zincblende zinc selenide in F-43m, Se-site N adjacent to a Se monovacancy (N_Se–V_Se), charge -1, atom: Se with 4 Zn at 2.44 to 2.55 Å, 3.9 Å from the defect by PBEsol ΔSCF on r2SCAN geometries (remark: such values missed their lab check, which had only other elements) -> core-level Se 3d binding-energy shift (relative to the perfect crystal) -0.38 eV
cubic indium phosphide in F-43m, In-site Cd adjacent to P-site Se (Cd_In–Se_P), charge 0, atom: Se with 3 In at 2.68 Å and 1 Cd at 2.77 Å, part of the defect by PBEsol ΔSCF on r2SCAN geometries (remark: such values missed their lab check, which had only other elements; one k-point can split like atoms by about 0.3 eV) -> core-level Se 3d binding-energy shift (relative to Se on P's site at charge +1) -0.40 eV